Task: estimate the DFT-r2SCAN result for a N_O-C_O pair in corundum (Al2O3) (charge +2, C1 symmetry, atom: the defect's N, with 1 C, 4 Al and 1 O as neighbours).
Answer: on-site force constant (stiffest axis, with all other atoms held) 35.8 eV/Å², on-site force constant (middle axis, with all other atoms held) 27.9 eV/Å² and on-site force constant (softest axis, with all other atoms held) 17.3 eV/Å²

Q: What does DFT-r2SCAN give for P on Se's site next to Re on W's site in 2H-WSe2 (P63/mmc) (2H polytype, at the measured lattice, charge 0, Cs symmetry, atom: the defect's P, with 1 Re and 2 W as neighbours)?
A: The on-site force constant (stiffest axis, with all other atoms held) is 15.5 eV/Å², the on-site force constant (middle axis, with all other atoms held) is 12.1 eV/Å² and the on-site force constant (softest axis, with all other atoms held) is 11.7 eV/Å².